Simulation summary

LAK on r2SCAN geometries predicts that a Zn atom (neighbours O at 1.86, 1.94, 1.98 and 2.23 Å; nearest metal Zn at 2.79 Å; 2.59 Å from the defect) at interstitial H (charge +1; as a hydroxyl; nearest metals Zn at 2.4 Å, Zn at 2.6 Å, Zn at 2.6 Å, In at 2.7 Å and Zn at 2.8 Å) in amorphous In-Zn oxide (In:Zn = 1:2) (remark: such values missed their lab check; a learned potential made the glass; the sign means little, as η is near 1) has a ⁶⁷Zn NMR quadrupolar coupling parameter C_Q of 33.5 MHz and a quadrupolar asymmetry of 0.99. r²SCAN gives a Ga atom (bonded to 4 O; 3.08 Å from the defect) at an O vacancy (charge +2; the missing O was bonded to 2 In, 1 Ga and 1 Zn; nearest metals Ga at 2.1 Å, In at 2.2 Å, In at 2.7 Å, Zn at 2.9 Å and Ga at 3.1 Å) in a-InGaZnO4 (low density, 4.75 g/cc) (remark: not checked against measurements; a learned potential made the glass; includes a lasting rearrangement of the glass; without the cell's charged background, about 0.2 eV higher per unit of positive charge; with the core hole its sign may differ) an initial-state Ga 1s core-level shift (CLS) from the mean Ga binding energy in the defect-free film of 0.02 eV and an initial-state ΔBE(Ga 1s) vs. the same atom without the defect of 0.46 eV. r2SCAN molecular dynamics gives the recoil ejection of Si(OH) from the surface of Si(111), with one OH on each top Si atom (kick along the outward normal to the group Si(OH) as a whole, which has 3 Si-Si bonds to the surface and whose Si lies 2.15 Å below the highest atom, 1.15 nm² cell at 0 K, one trajectory after a recoil of 7.871 eV) a kinetic energy of Si(OH) along the surface normal at t = 113.8 fs of 0.87 eV. r2SCAN+rVV10 predicts that a free-standing (001) film of 8 cation layers cut from tetragonal (P42/nmc) Hf0.5Zr0.5O2 (indexed on a 3.6 × 3.6 × 5.2 Å cell, Hf and Zr in alternate planes, bare) (remark: not checked against measurements; the k-mesh can miss a band edge) has an IP (average of both sides) of 7.62 eV, an electron affinity averaged over both surfaces of 3.55 eV and a calculated E_gap (counting any surface states) of 4.07 eV. r2SCAN+rVV10 predicts that SiH2(NHtBu)2 adsorbed on bare α-quartz SiO2(0001), closed by siloxane bridges (coverage 0.70 per nm², intact) has a deformation energy of the surface of 0.00 eV, a distortion energy of the adsorbate, E_dist,ads of 0.03 eV, an interaction energy of adsorbate and substrate frozen in their adsorbed geometries of -0.59 eV and a change in nonlocal dispersion energy on adsorption of -0.45 eV. r²SCAN gives V_O near the a-Al2O3/a-In3GaZn2O8 interface (at a depth of 2.3 Å in amorphous In3GaZn2O8 from interface 1, with 2 Ga and 1 Zn nearest neighbors) (remark: one site in one model; one charge is only metastable; the glass itself may hold the carrier; includes a wider rearrangement of the stack; not converged with the cell's size; a lower structure may be missing; the same calculation in HSE06 missed its lab check) a +2/0 trap level above the valence band edge of amorphous In3GaZn2O8 of 1.90 eV. RPBE-D3//r2SCAN+rVV10 gives ZrCl4 adsorbed on hydroxylated anatase TiO2(001) with 4.7 × 10¹⁴ terminal OH per cm² (molecular adsorbate, areal density 0.78 nm⁻²) (remark: not checked against measurements; the real surface's reconstruction is left out) an E_ads (negative for stable adsorption) of -0.59 eV. HSE06 on r2SCAN geometries gives an O atom (bonded to 2 In and 2 Zn; 3.01 Å from the defect) at an O vacancy holding two H (charge 0; as two H on metals; the missing O was bonded to 1 In, 1 Ga and 1 Zn; nearest metals Zn at 1.9 Å, Ga at 1.9 Å, In at 2.3 Å, Zn at 3.4 Å and Zn at 3.5 Å) in amorphous In-Ga-Zn oxide (In:Ga:Zn = 5:1:6) (remark: such values missed their lab check; a learned potential made the glass) a nuclear quadrupole coupling constant C_Q of ¹⁷O of 3.25 MHz. BEEF-vdW on rescaled rev-vdW-DF2 geometries predicts that indium replacing one host atom in the outermost plane of the tungsten (100) surface (remark: the same calculation in rev-vdW-DF2 missed its lab check on pure metals) has a substitutional impurity formation energy (μ_In set by gaseous InH3 minus 3/2 H2, μ_W by bulk solid W) of -3.41 eV and an E_seg (vs. equivalent site 4.6 Å deep, negative when this site is preferred) of -3.78 eV. r²SCAN gives an In atom (bonded to 5 O and 1 H; to 6 O without the defect; 2.06 Å from the defect) at an O vacancy holding one H (charge +1; as H on metal; the missing O was bonded to 3 In and 1 Ga; nearest metals Ga at 1.7 Å, In at 2.3 Å, In at 2.6 Å, In at 2.7 Å and In at 3.3 Å) in amorphous phase of In-Ga-Zn-O with 3:1:1 cation stoichiometry (remark: not checked against measurements; a learned potential made the glass; without the cell's charged background, about 0.2 eV higher per unit of positive charge; with the core hole its sign may differ) an initial-state In 1s core-level shift (CLS) from the mean In binding energy in the defect-free film of -0.10 eV and an initial-state ΔBE(In 1s) vs. the same atom without the defect of 0.17 eV. HSE06 on r2SCAN+rVV10 geometries gives Ca-alloyed rock-salt MgO containing 8 Ca in place of Mg per 16 formula units (quasi-random site occupation (one cell), zero-stress geometry) (remark: not checked against measurements) an energy relative to 0.5 rock-salt MgO + 0.5 rock-salt CaO of 234.3 meV per formula unit. HSE06 predicts that a silicon dopant on a hafnium site in HfO2 (Pca21) (-1 charge state, S = 1/2, symmetry close to C1) (remark: the electron may be partly the host's own) has a N↑ − N↓ summed over all Hf atoms of 0.05 electrons, a N↑ − N↓ summed over all O atoms of 0.35 electrons and a N↑ − N↓ summed over all Si atoms of 0.60 electrons. optB88-vdW//rev-vdW-DF2 gives CH2C(O)CHCCHC* → CHC(O)CHCCHC* + H* on Ru(0001) (remark: the same calculation in rev-vdW-DF2 missed its lab check) an activation barrier relative to the adsorbed reactant of 0.91 eV. rev-vdW-DF2 gives the reaction Rh(Me-amd)(CO)2(g) → Rh(s) + CH3NCCH2(g) + HCN(g) + 2 CO(g) + 3/2 H2(g) (Me-amd: N,N'-dimethylacetamidinate) (remark: this method missed its lab check, putting depositions too far uphill) a ΔEel for the reaction of 4.66 eV, a reaction free energy ΔG(T = 200 °C, pi = 1 bar for each gas) of 1.04 eV, a reaction free energy ΔG(T = 300 °C, pi = 1 bar for each gas) of 0.40 eV and a reaction free energy ΔG(T = 400 °C, pi = 1 bar for each gas) of -0.23 eV. scalar-relativistic r2SCAN gives an isolated pair of neutral Be and Ir atoms (lowest electronic state found, relative to the separate atoms) (remark: not checked against measurements; lacks spin-orbit coupling, which matters here) a two-body interaction energy at 1.3 Å separation of 5.870 eV, a two-body interaction energy at 1.4 Å separation of 2.027 eV, a two-body interaction energy at 1.5 Å separation of -0.384 eV and a two-body interaction energy at 1.6 Å separation of -1.844 eV. HSE06 predicts that near-interface V_N, Si3N4 on the polar faces of Al0.25Ga0.75N (2.3 Å inside the a-Si3N4 layer, measured from interface 2 with the N-face (000-1) of Al0.25Ga0.75N, site bonded to 3 Si atoms) (remark: one site in one model; the defect moves or rebonds away from this site) has a net magnetic moment (spin only) in charge state -3 of 0.00 μ_B and a R_min(Si-Si) across the vacancy (charge -3) of 2.55 Å. HSE06 predicts that an O vacancy with added N near the interface of orthorhombic Hf0.5Zr0.5O2(100) on amorphous SiO2 (within orthorhombic-phase Hf0.5Zr0.5O2 at a distance of 0.7 Å from interface 1) (remark: one site in one model; includes a wider rearrangement of the stack; its depth differs with its charge; this method missed its lab check) has an ε(+4/+3) above the valence band of orthorhombic-phase Hf0.5Zr0.5O2 of 2.11 eV. optB88-vdW//rev-vdW-DF2 predicts that the Mo(CO)2 adsorbate on Mo(111) (remark: the same calculation in rev-vdW-DF2 missed its lab check) has a formation energy referenced to solid Mo and gas-phase CH4, H2O and H2 of 1.73 eV. r²SCAN gives a silicon dopant on an aluminum site in wurtzite AlN (μ_tot(q = 0) = 1 μB, μ_tot(q = -1) = 0 μB) (remark: one charge is never the lowest (negative U); from an extrapolated curve; such barriers missed their lab check, and real ones can be far lower) an activation barrier for capture of an electron at charge 0, Marcus model of 0.37 eV and a Marcus barrier for valence-band hole capture by the -1 charge state of 1.76 eV. HSE06 on r2SCAN+rVV10 geometries gives antipolar orthorhombic (Pbca) HfO2 with Si on 6.25% of the cation sites (clamped to the polar phase's (001) plane at 0% biaxial strain, in its own lowest orientation, one quasi-random Hf30Si2O64 cell) (remark: not checked against measurements) an energy difference from the polar Pca2_1 film, E − E_film(Pca2_1) of 34.5 meV per formula unit. r2SCAN+rVV10 gives Ba-substituted polar orthorhombic Hf0.5Zr0.5O2 with Ba on 3.12% of cation sites and 1.56% of the O sites vacant to compensate it (film orientation (001), -3% biaxial strain, Zr16Hf15BaO63 simulation cell, one quasi-random structure) a theoretical density of 8.436 g/cm³ and an effective polar phonon wavenumber of 326 cm-1. RPBE-D3//r2SCAN+rVV10 predicts that SiH(NMe2)3 adsorbed on hydroxylated monoclinic ZrO2(-111), with 4.5 bridging OH per nm² (molecular adsorbate, areal density 0.75 nm⁻²) (remark: not checked against measurements; a bond of the surface opens) has an E_ads (negative for stable adsorption) of -1.26 eV. r2SCAN+rVV10 gives the etch step (*Ge)2(*GeH)Si(OH) + H2O(g) + H2O(g) → (*Ge)(*GeH)Si(OH)2 + *GeH + H2O(g) (H2O breaking the Si-Ge back bond, with a second H2O as the proton's relay) on Si0.5Ge0.5(100)-(2×1), with one H on each dimer atom (at the Si that starts bonded to O at 1.66, Ge at 2.39, Ge at 2.39 and Ge at 2.46 Å, whose 2.39 Å bond breaks, 1.22 nm² cell) (remark: one random arrangement of the alloy) an interatomic distance between the newly bonded Si and O atoms in the product of 1.65 Å and an interatomic distance between the newly bonded Ge and H atoms in the product of 1.54 Å. HSE06-D3(BJ)//r2SCAN+rVV10 gives the reaction Zn(py)2* + 2 F* → Zn vacancy + ZnF2(py)2(g) (py = pyridine) at a top Zn atom (originally bonded to 4 F and 1 O) on F-terminated wurtzite ZnO(10-10) with 11.9 F/nm² (cell area 1.34 nm²) (remark: not checked against measurements; the surface is metastable, as it has a lower form) a desorption energy of the volatile etch product of 3.22 eV. rev-vdW-DF2//r2SCAN+rVV10 predicts that the reaction [C2H5S]* + HfCp(NMe2)3 → NMe2* + [C2H5S]Hf(C5H5)(NMe2)2 (HfCp(NMe2)3 = (cyclopentadienyl)tris(dimethylamido)hafnium) at a full inhibitor layer of ethanethiol (bound by EtSH → C2H5S* + ½ H2; 6.1 per nm²), less one molecule per cell, on bare copper(111) (supercell area of 1.48 nm²) (remark: not checked against measurements; the separated products may be too high) has a ΔE_rxn (separated reactants → separated products) of 1.22 eV. r2SCAN+rVV10//rev-vdW-DF2 predicts that the SiHI2* ⟶ SiHI* + I* dissociation on the mixed Ru/Si-terminated (110) facet of RuSi (CsCl type) (remark: the same calculation in rev-vdW-DF2 missed its lab check) has an activation barrier relative to the adsorbed reactant of 0.38 eV. ωB97M-V//ωB97X-D3(BJ) predicts that the gas-phase reaction WF4Cl2⁻ → WF4Cl⁻ + Cl (remark: not checked against measurements; far from the other functionals) has a dissociation energy (T = 0 K) of 3.92 eV. r2SCAN+rVV10//rev-vdW-DF2 gives the reaction CCCCC* → CCCC* + C* on Al/Sc-terminated Al3Sc(111) (remark: the same calculation in rev-vdW-DF2 missed its lab check) an activation barrier relative to the adsorbed reactant of 1.50 eV. ωB97M-V//r2SCAN+rVV10 predicts that SiH2Cl2 adsorbed on a-Al2O3 (7.2 OH/nm²) (supercell area of 1.11 nm²) (remark: not checked against measurements; includes a surface proton's move; one patch of a glass that a learned potential made; the slab has a lower form) has an energy of molecular adsorption, with negative values meaning bound of -1.15 eV. PBE0-D3(BJ)/SMD//B3LYP-D4 with no outer waters predicts that the aqueous conversion of [Sc(H3SiO4)(H2O)5]²⁺ (octahedral, singlet, ligand bound by 1 O, protonated at O ×3) to [Sc(H3SiO4)(H2O)6]²⁺ (capped trigonal prismatic, singlet, ligand bound by 1 O, protonated at O ×3) (balanced by liquid water; ligand, in any protonation state: silicate) (remark: not checked against measurements) has a standard Gibbs free energy change at 25 °C of 15.7 kJ mol⁻¹. r2SCAN-D4//ωB97X-D3(BJ) predicts that the unimolecular gas-phase decomposition of Al(AsH3) to Al + AsH3 (remark: not checked against measurements) has a bond dissociation energy at 0 K of 0.33 eV. PBEsol ΔSCF on r2SCAN geometries predicts that hydrogen at an interstitial site neighboring a phosphorus dopant on a silicon site in beta-N4Si3 (P63/m) (charge 0, atom: P with 3 N at 1.73 to 1.79 Å, part of the defect) (remark: such values missed their lab check, which had only other elements) has a P 2p core-level shift with respect to P_Si in the +1 charge state of -2.55 eV.